At the DFT-r2SCAN level, La2ScZrO in P4/mmm shows an elastic constant (C11) of 117 GPa, an elastic constant (C12) of 14.8 GPa, an elastic constant (C13) of 47.2 GPa, an elastic constant (C33) of 159 GPa, an elastic constant (C44) of 50.7 GPa and an elastic constant (C66) of 36.7 GPa. At the DFT-r2SCAN level, Ni4Zr2HfAs4 in Pm shows an elastic constant (C46) of -1.2 GPa. At the DFT-r2SCAN level, Y2Pt4In3Si in P-4m2 shows an elastic constant (C11) of 144 GPa, an elastic constant (C12) of 98.8 GPa, an elastic constant (C13) of 120 GPa, an elastic constant (C33) of 156 GPa, an elastic constant (C44) of 30.7 GPa and an elastic constant (C66) of 46.5 GPa. According to r2SCAN+U, Mn2Ba2O5 in Pbam has an elastic constant (C11) of 195 GPa, an elastic constant (C12) of 62.4 GPa, an elastic constant (C13) of 71.1 GPa, an elastic constant (C22) of 209 GPa, an elastic constant (C23) of 80.4 GPa and an elastic constant (C33) of 233 GPa. According to DFT-r2SCAN, NaTiO(PO4) in P21/c has an elastic constant (C11) of 132 GPa, an elastic constant (C12) of 64.2 GPa, an elastic constant (C13) of 52.0 GPa, an elastic constant (C22) of 257 GPa, an elastic constant (C23) of 67.5 GPa and an elastic constant (C33) of 173 GPa. At the r2SCAN+rVV10 level, C6H6CuN2O4 in C2/c shows an elastic constant (C11) of 65.8 GPa, an elastic constant (C12) of 38.6 GPa, an elastic constant (C13) of 13.4 GPa, an elastic constant (C22) of 52.7 GPa, an elastic constant (C23) of 24.6 GPa and an elastic constant (C33) of 47.6 GPa. At the DFT-r2SCAN level, KCa2(HPO4)(H2PO4)3·2H2O in P1 shows an elastic constant (C11) of 76.1 GPa, an elastic constant (C12) of 28.7 GPa, an elastic constant (C13) of 42.2 GPa, an elastic constant (C22) of 69.7 GPa, an elastic constant (C23) of 30.7 GPa and an elastic constant (C33) of 65.9 GPa. At the DFT-r2SCAN level, SnFe4Ta in F-43m shows an elastic constant (C11) of 265 GPa, an elastic constant (C12) of 126 GPa and an elastic constant (C44) of 101 GPa. At the DFT-r2SCAN level, dilead trioxide (Pb2O3) in P21/c shows an elastic constant (C46) of 4.1 GPa. According to DFT-r2SCAN, Y2CSb in P63/mmc has an elastic constant (C11) of 138 GPa, an elastic constant (C12) of 63.0 GPa, an elastic constant (C13) of 58.8 GPa, an elastic constant (C33) of 176 GPa and an elastic constant (C44) of 54.4 GPa. According to DFT-r2SCAN, MgV2Se4 in C2/m has an elastic constant (C44) of 47.6 GPa, an elastic constant (C55) of 39.7 GPa, an elastic constant (C66) of 27.7 GPa, an elastic constant (C15) of -5.0 GPa, an elastic constant (C25) of 1.3 GPa and an elastic constant (C35) of -6.3 GPa. At the DFT-r2SCAN level, NpPt in Cmcm shows an elastic constant (C11) of 133 GPa, an elastic constant (C12) of 76.7 GPa, an elastic constant (C13) of 94.0 GPa, an elastic constant (C22) of 152 GPa, an elastic constant (C23) of 93.2 GPa and an elastic constant (C33) of 138 GPa. At the DFT-r2SCAN level, AuGe13Si17P in Pm shows an elastic constant (C46) of -3.2 GPa. According to r2SCAN+rVV10, C2H2CuN3 in P-1 has an elastic constant (C24) of 14.4 GPa, an elastic constant (C25) of 5.6 GPa, an elastic constant (C26) of -30.6 GPa, an elastic constant (C34) of 14.7 GPa, an elastic constant (C35) of 22.0 GPa and an elastic constant (C36) of -36.3 GPa. According to r2SCAN+rVV10, Cs2Cu2ZrTe4 in C222 has an elastic constant (C44) of 18.6 GPa, an elastic constant (C55) of 18.3 GPa and an elastic constant (C66) of 18.9 GPa. At the DFT-r2SCAN level, PtNi3 in P63/mmc shows an elastic constant (C11) of 339 GPa, an elastic constant (C12) of 158 GPa, an elastic constant (C13) of 126 GPa, an elastic constant (C33) of 356 GPa and an elastic constant (C44) of 58.2 GPa. At the r2SCAN+rVV10 level, ordered Sr0.75Ca0.25S in Cmmm shows an elastic constant (C44) of 29.0 GPa, an elastic constant (C55) of 54.8 GPa and an elastic constant (C66) of 29.2 GPa. According to DFT-r2SCAN, Ru5CoNb4 in C2/m has an elastic constant (C46) of -5.6 GPa. At the r2SCAN+rVV10 level, LiNH3I in Cmc21 shows an elastic constant (C11) of 22.8 GPa, an elastic constant (C12) of 9.3 GPa, an elastic constant (C13) of 11.6 GPa, an elastic constant (C22) of 26.0 GPa, an elastic constant (C23) of 8.8 GPa and an elastic constant (C33) of 17.6 GPa. At the r2SCAN+rVV10 level, C2H16N2Na4O16P4Zn in P-1 shows an elastic constant (C24) of -2.6 GPa, an elastic constant (C25) of -2.9 GPa, an elastic constant (C26) of -2.9 GPa, an elastic constant (C34) of 0.3 GPa, an elastic constant (C35) of -8.3 GPa and an elastic constant (C36) of -1.6 GPa. At the DFT-r2SCAN level, Ag5Hf in C2/m shows an elastic constant (C11) of 164 GPa, an elastic constant (C12) of 110 GPa, an elastic constant (C13) of 77.7 GPa, an elastic constant (C22) of 133 GPa, an elastic constant (C23) of 109 GPa and an elastic constant (C33) of 132 GPa. At the DFT-r2SCAN level, Ho2Si4CN6 in P21/c shows an elastic constant (C11) of 383 GPa, an elastic constant (C12) of 96.0 GPa, an elastic constant (C13) of 127 GPa, an elastic constant (C22) of 245 GPa, an elastic constant (C23) of 114 GPa and an elastic constant (C33) of 390 GPa. According to DFT-r2SCAN, PtPd3Y4 in Pm has an elastic constant (C11) of 137 GPa, an elastic constant (C12) of 92.6 GPa, an elastic constant (C13) of 65.6 GPa, an elastic constant (C22) of 134 GPa, an elastic constant (C23) of 82.6 GPa and an elastic constant (C33) of 113 GPa. At the DFT-r2SCAN level, In4Au2La3 in C2/m shows an elastic constant (C46) of -2.8 GPa. At the DFT-r2SCAN level, Zn2MgN2 in P-3m1 shows an elastic constant (C11) of 273 GPa, an elastic constant (C12) of 108 GPa, an elastic constant (C13) of 91.0 GPa, an elastic constant (C33) of 194 GPa, an elastic constant (C44) of 76.2 GPa and an elastic constant (C14) of -45.9 GPa. According to r2SCAN+rVV10, AgV4Te8 in F-43m has an elastic constant (C11) of 74.6 GPa, an elastic constant (C12) of 40.4 GPa and an elastic constant (C44) of 19.0 GPa. At the DFT-r2SCAN level, Mo2CaO7 in P21 shows an elastic constant (C46) of 1.7 GPa. According to DFT-r2SCAN, Au6AgCu5 in Immm has an elastic constant (C11) of 187 GPa, an elastic constant (C12) of 147 GPa, an elastic constant (C13) of 122 GPa, an elastic constant (C22) of 162 GPa, an elastic constant (C23) of 144 GPa and an elastic constant (C33) of 187 GPa. According to DFT-r2SCAN, PtRhMg4 in C2/m has an elastic constant (C44) of 65.4 GPa, an elastic constant (C55) of 57.3 GPa, an elastic constant (C66) of 71.6 GPa, an elastic constant (C15) of -29.3 GPa, an elastic constant (C25) of 0.5 GPa and an elastic constant (C35) of -1.6 GPa. According to DFT-r2SCAN, NpBa2Rb3O6 in C2/m has an elastic constant (C11) of 125 GPa, an elastic constant (C12) of 52.3 GPa, an elastic constant (C13) of 26.4 GPa, an elastic constant (C22) of 115 GPa, an elastic constant (C23) of 21.4 GPa and an elastic constant (C33) of 88.3 GPa. At the DFT-r2SCAN level, Ga2ZnAuY in I-4m2 shows an elastic constant (C11) of 150 GPa, an elastic constant (C12) of 50.0 GPa, an elastic constant (C13) of 85.5 GPa, an elastic constant (C33) of 157 GPa, an elastic constant (C44) of 42.4 GPa and an elastic constant (C66) of 35.6 GPa. According to DFT-r2SCAN, Cr5Ge3C in P63/mcm has an elastic constant (C11) of 189 GPa, an elastic constant (C12) of 20.6 GPa, an elastic constant (C13) of 14.0 GPa, an elastic constant (C33) of 158 GPa and an elastic constant (C44) of 60.2 GPa.